Computed values

hybrid DFT (HSE06) predicts that a magnesium atom occupying a tantalum lattice site (MgTa) in orthorhombic Ta3N5 (occupying 8f with 6 N neighbours at an average 2.09 Å) (remark: this charge state isn't settled) has a closest magnesium–nitrogen distance, charge state +1 of 2.06 Å, an off-center displacement of Mg (charge state +1) of 0.21 Å, a closest magnesium–nitrogen distance, charge state 0 of 2.05 Å, an off-center displacement of Mg (charge state 0) of 0.20 Å, a closest magnesium–nitrogen distance, charge state -3 of 2.06 Å and an off-center displacement of Mg (charge state -3) of 0.04 Å.

hybrid DFT (HSE06) gives the magnesium interstitial (Mg_i) in Al7BN8 [Cm, #8] (ordered alloy) (remark: the guest may have taken a host atom's site) a closest magnesium–nitrogen distance, charge state +1 of 2.03 Å and a closest magnesium–nitrogen distance, charge state 0 of 2.07 Å.

hybrid DFT (HSE06) predicts that the magnesium interstitial (Mg_i) in α-Si3N4 has a closest magnesium–nitrogen distance, charge state +2 of 2.22 Å and a closest magnesium–nitrogen distance, charge state 0 of 2.24 Å.

DD-RSH-CAM predicts that Mg on Al's site in ScAl7N8 [Cm] (an ordered alloy, on the 2a site with 4 N neighbours at a mean 1.91 Å) has a closest magnesium–nitrogen distance, charge state +1 of 1.99 Å, an off-center displacement of Mg (charge state +1) of 0.46 Å, a closest magnesium–nitrogen distance, charge state 0 of 2.01 Å and an off-center displacement of Mg (charge state 0) of 0.14 Å.